Calculated properties

| Formula | Symmetry | System | Functional | Remark | Result |
|---|---|---|---|---|---|
| ordered Mg₀.₃₇₅Zn₀.₆₂₅S₀.₆₂₅Se₀.₃₇₅ | P3m1 | - | AM05 | - | calculated widest gap near the Fermi level 1.529 eV; calculated gap between filled and empty levels 1.529 eV |
| Al₂Rh₃Fe | P4/mmm | Mn incorporated on the Fe sublattice (Mn_Fe), 1 in 4 | r²SCAN | - | substitution energy -0.73 eV |
| GaIrMn₂ | P4/mmm | Ge incorporated on the Ga sublattice (Ge_Ga), 1 in 8 | BLYP | not the ground state; doubtful: the average over energy may be far from the value at the Fermi level itself, and can even change the other way | density of states within about 0.4 eV of the Fermi level 0.843 states/eV per atom; spin polarisation near the Fermi level 4.02 % |
| Sc14Hf14Ir19Pd2 | P1 | close pair | HSE03 | doubtful: it includes the strain energy of another functional's geometry | interaction energy of the pair (negative for attraction) -0.035 eV |
| Zr₃S₂Se₄ | - | 2D slab | mBEEF | - | electron affinity 5.27 eV |
| Nb₃TiC₂N₂ | I4/mmm | Sb incorporated on the Nb sublattice (Sb_Nb) (next to 2 C and 4 N), 1 in 12 | r²SCAN | - | substitution energy 5.96 eV |
| KRbSe₅ | Cm | neutral vacancy on the Rb sublattice (V_Rb), 28-atom cell, from the pure elements | MACE-MPA-0 (machine-learned potential) | - | formation energy 2.30 eV |
| NbWAl10 | P312 | Hg substituting for Al (site 2 of 5), 1 in 40 | r²SCAN | - | lattice constant a 4.949 Å; lattice constant c 8.870 Å; mean distance from the doped site to its 12 nearest neighbours 2.871 Å; change in volume per atom 1.193 % |
| CoMnP₆ | C2/m | neutral vacancy on the Mn sublattice (V_Mn), 32-atom cell | r²SCAN | - | mean outward shift of the defect site's first shell of neighbours -0.024 Å; largest shift of a host atom 0.096 Å |
| Ga₂InSb₃ | Cmc2₁ | - | MACE-MPA-0 (machine-learned potential) | - | volume 31.7 Å³ per atom |
| Hf3TiTa4Cr4 | P2/m | - | GGA-PBEsol | - | bulk modulus 180 GPa |
| ordered Hf₀.₇₅Ti₀.₂₅Se₁.₅Te₀.₅ | P2/m | neutral Ti-on-Te antisite (Ti_Te), 24-atom cell | r²SCAN+D3(BJ) | - | mean outward shift of the defect site's first shell of neighbours -0.121 Å; largest shift of a host atom 0.233 Å |
| cesium metavanadate(0 1 0) surface | Pbcm | 6.1 Å film | GGA-PBEsol | - | surface energy 0.16 J/m² |
| Mo4CoGaSe8 | F-43m | - | GGA-PBEsol | - | density of states within about 0.4 eV of the Fermi level 0.518 states/eV per atom; spin polarisation near the Fermi level -27.97 %; largest spin moment on one atom 0.736 μB |
| titanium dioxide-II | Pbcn | Cu incorporated on the Ti sublattice (Cu_Ti), 6.25% Cu | PBEsol+DMFT | - | largest lasting moment of a d shell in the paramagnet 0.466 μB; largest instantaneous moment of a d shell 1.002 μB |
| Pd₂ScY | - | (110)-oriented film, about 7 Å thick, with Pt for the outermost Pd | MS-B86bl | - | density of states within about 0.2 eV of the Fermi level 0.638 states/eV per atom |